Compound	Space group	System	Functional	Remark	Result
Ta2Si	I4/mcm	-3% biaxial strain in the (001) plane	DFT-r2SCAN	-	lowest optical phonon at the zone centre (negative if imaginary) 79.76 cm⁻¹
ZnSnSb2	I-42d, tetragonal	uniaxially strained by -2% along [110]	DFT-PBEsol	-	volume 31 Å³/atom
Cu3Cd	Pm-3m, cubic	using the Au3Cd cell parameters	r2SCAN+rVV10+SOC	-	density of states within about 0.2 eV of the Fermi level 0.334 states/eV per atom
Cs2H6GeO6	R-3, rhombohedral	-	DFT-HSE06	-	calculated band gap 5.9 eV
ZrNb2ReS8	P3m1	-	PBEsol+SOC	-	density of states within about 0.4 eV of the Fermi level 0.591 states/eV per atom; largest spin moment on one atom 0.005 μB
Sc3NiAl5	P-62m, hexagonal	-	DFT-r2SCAN	-	density 3.452 g/cm³; mean distance to the nearest neighbour 2.631 Å; lattice constant a 6.691 Å; lattice constant c 4.076 Å; mean distance from the Sc site to its first shell of neighbours 2.719 Å
Pd5CdSe	P4/mmm, tetragonal	using the Pd5InSe cell parameters	DFT-HSE06	-	density of states within about 0.2 eV of the Fermi level 0.241 states/eV per atom
Pb2HfO4	P42/mbc, tetragonal	-	DFT-r2SCAN	without LO-TO splitting	top optical phonon 651 cm-1
Ca2AgGa	P4/mmm, tetragonal	-	DFT-PBEsol	-	energy of formation -0.4 eV/atom
BaCuAs	P-6m2, hexagonal	-	AM05	-	lowest optical phonon at the zone centre (negative if imaginary) 105.2 cm⁻¹
TaNbN2	Amm2, orthorhombic	-	optB88-vdW	-	density of states within about 0.4 eV of the Fermi level 0.203 states/eV per atom; energy of mixing from NbN and TaN in the P63/mmc structure -6.978 meV/atom
Hf3Ti6CN2	C2/m, monoclinic	-	AM05	-	volume 15 Å³/atom